formula; case; method; remark; minimum Al–F bond length [Å]; longest Al-F bond distance [Å]; bonded Al–O distance [Å]; d(Al–Cl_ads) [Å]
a-Al2O3 (7.2 F/nm²); "surface Al atom (bonded to 2 F and O, and to Cl of the adsorbate; 0.2 Å above the adsorbate-free surface's top heavy atom) beside reacted SiHCl3 (split into Cl2HSi (on O) and Cl (on Al)), θ = 0.90 nm⁻²"; r2SCAN+rVV10; "one small patch, and a learned potential made the glass; the surface is metastable, as it has a lower form; other products may be lower"; 1.65; 1.80; 1.80; 2.09